DFT-r2SCAN predicts that the 11 O atoms (those within 4 Å of the defect) at an O vacancy (charge +2; the missing O was bonded to 4 In; nearest metals In at 2.2 Å, In at 2.5 Å, In at 2.6 Å, In at 2.7 Å and In at 3.1 Å) in amorphous InGaZnO_x (In/Ga/Zn molar ratio 3/1/1) (remark: not checked against measurements; a learned potential made the glass; without the cell's charged background, about 0.2 eV higher per unit of positive charge) has an average initial-state O 1s BE shift vs. the same atoms in the defect-free cell of 0.19 eV.